- tavorite-type LiCr(PO4)F: r²SCAN+rVV10 elastic shear modulus 60 GPa, E 149 GPa
- NiAlMo2O8 (P1): r²SCAN+U elastic shear modulus 84 GPa, E 222 GPa
- ThRu2Al10 (Cmcm): r2SCAN elastic shear modulus 88 GPa, E 214 GPa
- Y4NiMnCr2O12 (P-1): r2SCAN elastic shear modulus 99 GPa, E 255 GPa
- TbFe6Ga6 (Immm): r2SCAN elastic shear modulus 72 GPa, E 181 GPa
- Sc6Sb5S (C2/m): r2SCAN elastic shear modulus 45 GPa, E 112 GPa
- HfCoBe (Pnma): r2SCAN elastic shear modulus 54 GPa, E 146 GPa
- Ga2TeS2 (I4_1md): r²SCAN+rVV10 elastic shear modulus 24 GPa, E 57 GPa